Calculated properties

compound, space group, system, method, remark, result
elemental silicon, No. 227, "one-dimensional strain normal to (111), laterally clamped", r2SCAN meta-GGA, -, strain energy (at 1.2% tensile strain) 1.9 meV/atom; strain energy (at 3% tensile strain) 11.3 meV/atom; strain energy (at 6% tensile strain) 43.2 meV/atom; strain energy (at 9% tensile strain) 92.5 meV/atom; strain energy (at 12% tensile strain) 155.4 meV/atom; strain energy (at 15% tensile strain) 228.1 meV/atom
cobalt disilicide, No. 225, "fluorite structure, uniaxial tension along [110], all other stress components relaxed", r2SCAN meta-GGA, past the first instability in r2SCAN, strain energy (at 15% tensile strain) 188.2 meV/atom; strain energy (at 16.2% tensile strain) 216.4 meV/atom; strain energy (at 16.9% tensile strain) 230.8 meV/atom; strain energy (at 17.2% tensile strain) 237.8 meV/atom; strain energy (at 17.5% tensile strain) 240.4 meV/atom
iridium, No. 225, "stretched along [211], otherwise unconstrained", r2SCAN meta-GGA, past the first instability in r2SCAN, strain energy (at 7.5% tensile strain) 122.5 meV/atom; strain energy (at 10% tensile strain) 200.8 meV/atom; strain energy (at 12.5% tensile strain) 287.4 meV/atom; strain energy (at 15% tensile strain) 375.0 meV/atom; strain energy (at 17.5% tensile strain) 457.8 meV/atom
nickel monoaluminide, No. 221, "shear plane (112), shear direction [-1-11], remaining stresses zero", r2SCAN meta-GGA, -, strain energy (at 42% shear strain) 170.2 meV/atom; strain energy (at 45.5% shear strain) 192.1 meV/atom; strain energy (at 49% shear strain) 214.0 meV/atom; strain energy (at 52.5% shear strain) 236.2 meV/atom
platinum, No. 225, "shear plane (111), shear direction [1-10], remaining stresses zero", r2SCAN meta-GGA, "a lower, probably false magnetic state was set aside", strain energy (at 7% shear strain) 6.2 meV/atom
niobium metal, No. 229, "shear plane (123), shear direction [-1-11], remaining stresses zero", r2SCAN meta-GGA, the structure may change to another form before the highest stress, strain energy (at 17.5% shear strain) 53.2 meV/atom; strain energy (at 21% shear strain) 78.3 meV/atom; strain energy (at 22.8% shear strain) 91.0 meV/atom; strain energy (at 24.5% shear strain) 102.9 meV/atom
aluminium nitride, No. 186, "ordered alloy with Si on 1 of 8 Al sites, hexagonal wurtzite, P3m1-symmetric Al7SiN8 cell with no net charge, shear deformation in the (10-10)[-12-10] system, otherwise stress-free", r2SCAN meta-GGA, -, strain energy (at 21% shear strain) 145.1 meV/atom; strain energy (at 24.5% shear strain) 188.0 meV/atom; strain energy (at 28% shear strain) 231.3 meV/atom
WSi2, I4/mmm, "C11b structure, in shear on (010) along [100], other stresses relaxed", r2SCAN meta-GGA, -, strain energy (at 1.4% shear strain) 1.8 meV/atom; strain energy (at 3.5% shear strain) 11.2 meV/atom; strain energy (at 7% shear strain) 44.0 meV/atom; strain energy (at 10.5% shear strain) 97.1 meV/atom; strain energy (at 14% shear strain) 168.4 meV/atom
trisilicon tetranitride, No. 176, "β-Si3N4-type phase, tensile loading in the [2-1-13] direction, all other stresses zero", r2SCAN meta-GGA, -, strain energy (at 1% tensile strain) 1.0 meV/atom; strain energy (at 2.5% tensile strain) 6.3 meV/atom; strain energy (at 5% tensile strain) 25.0 meV/atom; strain energy (at 7.5% tensile strain) 55.4 meV/atom; strain energy (at 10% tensile strain) 96.6 meV/atom; strain energy (at 12.5% tensile strain) 147.3 meV/atom
metallic rhodium, No. 225, "under uniaxial compression along [111], all other stress components relaxed", r2SCAN meta-GGA, "run without spin, though a magnetic state lies lower at the highest stress; past the first instability in r2SCAN", strain energy (at 17% compressive strain) 729.9 meV/atom; strain energy (at 18% compressive strain) 796.1 meV/atom
carbon, No. 227, "one-dimensional strain normal to (111), laterally clamped", r2SCAN meta-GGA, -, strain energy (at 1.2% tensile strain) 3.0 meV/atom; strain energy (at 3% tensile strain) 18.1 meV/atom; strain energy (at 6% tensile strain) 67.4 meV/atom; strain energy (at 9% tensile strain) 139.7 meV/atom; strain energy (at 12% tensile strain) 226.1 meV/atom; strain energy (at 12.8% tensile strain) 250.6 meV/atom
wolfram, No. 229, "shear plane (123), shear direction [-1-11], remaining stresses zero", r2SCAN meta-GGA, -, strain energy (at 19.2% shear strain) 243.3 meV/atom; strain energy (at 21% shear strain) 275.4 meV/atom
ruthenium metal, No. 194, "under uniaxial compression along [2-1-10], all other stress components relaxed", r2SCAN meta-GGA, -, strain energy (at 0.8% compressive strain) 1.5 meV/atom; strain energy (at 2% compressive strain) 9.4 meV/atom; strain energy (at 4% compressive strain) 39.9 meV/atom; strain energy (at 6% compressive strain) 95.7 meV/atom; strain energy (at 8% compressive strain) 181.0 meV/atom; strain energy (at 10% compressive strain) 300.0 meV/atom
aluminium, No. 225, "stretched along [221], otherwise unconstrained", r2SCAN meta-GGA, -, strain energy (at 15% tensile strain) 76.3 meV/atom
molybdenum, No. 229, "shear plane (110), shear direction [1-10], remaining stresses zero", r2SCAN meta-GGA, -, strain energy (at 1.4% shear strain) 1.5 meV/atom; strain energy (at 3.5% shear strain) 9.7 meV/atom; strain energy (at 7% shear strain) 38.9 meV/atom; strain energy (at 10.5% shear strain) 85.7 meV/atom; strain energy (at 14% shear strain) 146.3 meV/atom; strain energy (at 15.8% shear strain) 179.9 meV/atom
tantalum mononitride, No. 187, "WC structure, under uniaxial tensile stress along [10-10]", r2SCAN meta-GGA, -, strain energy (at 1% tensile strain) 1.9 meV/atom; strain energy (at 2.5% tensile strain) 12.0 meV/atom; strain energy (at 5% tensile strain) 47.1 meV/atom; strain energy (at 7.5% tensile strain) 102.3 meV/atom; strain energy (at 10% tensile strain) 174.6 meV/atom; strain energy (at 12.5% tensile strain) 260.8 meV/atom